## layered hexagonal phase of GaN containing beryllium at 8.33% and germanium at 8.33% of the cation sites, constrained to stay flat, cell and ions relaxed to zero stress, single Ga40Be4Ge4N48 SQS cell
HSE06 on r2SCAN+rVV10 geometries results
remark: not checked against measurements
E − E_wz: 451.5 meV per formula unit

## α-cristobalite SiO2(101) slab bearing 4.9 single silanols (≡Si-OH) per square nanometer of surface, band of the antisymmetric deformation of CH3 bonded to N (4 modes per cell) at the reacting site before the step O-Hf(C5H5)(NMe2)(OH)* + H2O → O-Hf(C5H5)(OH)2* + HNMe2 (earlier: HfCp(NMe2)3 binds at O-H and loses NMe2 as HNMe2, then H2O replaces the grafted group's NMe2 with OH, releasing HNMe2), cell covering 1.6 square nanometres
rev-vdW-DF2 results
remark: not checked against measurements
absolute IR intensity A per cell (E-field perpendicular to the surface): 5.6 km/mol